{"formula": "low-cristobalite SiO₂(101) with 4.9 single silanol groups per square nanometre", "case": "reaction O-GaEt2* + O3 → O-GaEt(OOOEt)* (oxidant's insertion; following O-H* + GaEt3 → O-GaEt2* + C2H6; the grafted Ga is bonded to one O and one OH of the surface), 1.63 nm² slab cell", "xc": "HSE06-D3(BJ)//r2SCAN+rVV10", "remark": "not checked against measurements; a barrierless path may exist; a higher saddle may lie on the way; one determinant describes ozone poorly; the saddle covers only a later part of the step", "ΔE‡ (from the start of the path) [eV]": 0.06, "energy of the transition state above the separated reactants [eV]": -0.79}
{"formula": "bare Si(001)-2×1", "case": "reaction H2O(g) → OH* + H* (dissociative adsorption) at facing atoms of two dimer rows (bare Si and bare Si), periodic cell with a 2.36 nm² cross section", "xc": "rev-vdW-DF2//r2SCAN+rVV10", "remark": "r2SCAN+rVV10 missed its lab check on barriers; a state with two lone dangling bonds may have a lower, spin-polarized form", "energy barrier relative to the adsorbed reactants [eV]": 0.68, "ΔETS (vs. separated reactants) [eV]": -0.13, "ΔE‡_rev [eV]": 1.91}